Calculated properties

DD-PBE0 on HSE06 geometries gives the beryllium–beryllium complex (Be_B–Be_B) in h-boron nitride (P63/mmc) (at the measured lattice, charge +1, spin 3/2, about C1 symmetry, nucleus: N with 1 B at 1.43 Å and 2 Be at 1.58 to 1.62 Å, with the most spin) an isotropic ¹⁴N hyperfine coupling a of 8.05 MHz, an axial ¹⁴N hyperfine coupling b (A∥ = a + 2b) of 11.7 MHz, a quadrupole coupling eQVzz/h of ¹⁴N of 5.85 MHz and a net spin on the atom (in its Voronoi cell) of 0.766 electrons.

r2SCAN on HSE06 geometries gives the cadmium–iron complex (Cd_Ga–Fe_Ga) in gallium nitride (charge 0, spin 2, about C1 symmetry, nucleus: N with 3 Ga at 1.95 to 1.97 Å and 1 Fe at 1.96 Å, 1.96 Å from the atom with the most spin) (remark: in a test radical the isotropic part was over 25% off the all-electron value) an isotropic ¹⁴N hyperfine coupling a of 8.54 MHz and an axial ¹⁴N hyperfine coupling b (A∥ = a + 2b) of 1.48 MHz.

HSE06 gives the boron–nitrogen complex (B_Si–N_O) in disilicon dinitride oxide (Cmc21) (charge -1, spin 1/2, about C1 symmetry, nucleus: N with 1 B at 1.60 Å and 2 Si at 1.71 Å, 2.52 Å from the atom with the most spin) an isotropic ¹⁴N hyperfine coupling a of 5.55 MHz, an axial ¹⁴N hyperfine coupling b (A∥ = a + 2b) of 2.13 MHz, a quadrupole coupling eQVzz/h of ¹⁴N of -2.35 MHz, a field-gradient asymmetry η of 0.30, a net spin on the atom (in its Voronoi cell) of 0.035 electrons and a net s spin on the atom (in its PAW sphere) of 0.002 electrons.

DD-PBE0 on HSE06 geometries gives the magnesium–zinc complex (Mg_Al–Zn_Al) in aluminum nitride (charge 0, spin 1, about Cs symmetry, nucleus: N with 3 Al at 1.86 to 1.89 Å and 1 Zn at 1.93 Å, 3.18 Å from the atom with the most spin, mean of 2 alike) an isotropic ¹⁴N hyperfine coupling a of 2.21 MHz, an axial ¹⁴N hyperfine coupling b (A∥ = a + 2b) of 2.58 MHz, a quadrupole coupling eQVzz/h of ¹⁴N of 1.36 MHz and a net spin on the atom (in its Voronoi cell) of 0.135 electrons.

PBEsol on HSE06 geometries predicts that the nitrogen–lithium complex (N_O–Li_i) in monoclinic hafnia (P21/c) (charge +1, spin 1/2, on the O site with 3 Hf at a mean 2.08 Å, about C1 symmetry, nucleus: N with 1 Li at 2.11 Å and 3 Hf at 2.14 to 2.22 Å, part of the defect and with the most spin) (remark: this charge is never the stable one) has an isotropic ¹⁴N hyperfine coupling a of 15.1 MHz, an axial ¹⁴N hyperfine coupling b (A∥ = a + 2b) of 32.8 MHz, a quadrupole coupling eQVzz/h of ¹⁴N of 5.87 MHz and a net spin on the atom (in its Voronoi cell) of 0.757 electrons.

DD-PBE0 on HSE06 geometries gives Ga on Hf's site next to N on O's site in HfZrO4 (Pc) (polar orthorhombic phase, Hf and Zr in alternate (001) planes, charge +1, spin 1/2, on the O site with 2 Hf and 1 Zr at a mean 2.11 Å, about C1 symmetry, nucleus: N with 1 O at 1.38 Å, 1 Ga at 1.92 Å and 1 Zr at 2.40 Å, part of the defect and with the most spin) an isotropic ¹⁴N hyperfine coupling a of 33.4 MHz, an axial ¹⁴N hyperfine coupling b (A∥ = a + 2b) of 41.0 MHz, a quadrupole coupling eQVzz/h of ¹⁴N of -5.28 MHz and a net spin on the atom (in its Voronoi cell) of 0.786 electrons.

r2SCAN on HSE06 geometries predicts that N on O's site next to Na on Mg's site in MgO (Fm-3m) (charge +1, spin 1/2, about Cs symmetry, nucleus: N with 1 O at 1.46 Å, 4 Mg at 1.96 to 2.38 Å and 1 Na at 2.70 Å, part of the defect and with the most spin) (remark: this charge is never the stable one; in a test radical the isotropic part was over 25% off the all-electron value) has an isotropic ¹⁴N hyperfine coupling a of 45.9 MHz and an axial ¹⁴N hyperfine coupling b (A∥ = a + 2b) of 38.5 MHz.